Computed values

Task: estimate the HSE06 result for the La-for-Si substitution in the near-interface region of SiO2 on polar-oriented 4H-SiC (SiC side of interface 2 between C-face 4H-SiC(000-1) and SiO2, depth 0.9 Å, site with bonds to 4 C) (remark: one site in one model; includes a wider rearrangement of the stack).
Answer: vertical level above valence band of 4H-SiC (charge +1 to 0) 1.37 eV, relaxation energy after the vertical transition (charge +1 to 0) 0.56 eV, vertical level above valence band of 4H-SiC (charge 0 to +1) 0.34 eV, relaxation energy after the vertical transition (charge 0 to +1) 0.47 eV and mass-weighted displacement ΔQ between the charge states (+1/0) 1.6 amu^½ Å

Task: estimate the HSE06 result for one C atom replacing Si in the vicinity of the Al2O3/4H-SiC(0001) interface (Al2O3 on Si-face 4H-SiC(0001), interface 1, 3.4 Å deep in the 4H-SiC, site with 4 C neighbours) (remark: one site in one model; one charge is only metastable; this method missed its lab check; includes rebonding).
Answer: vertical level above valence band of 4H-SiC (charge +1 to 0) 1.37 eV, relaxation energy after the vertical transition (charge +1 to 0) 1.69 eV and mass-weighted displacement ΔQ between the charge states (+1/0) 3.1 amu^½ Å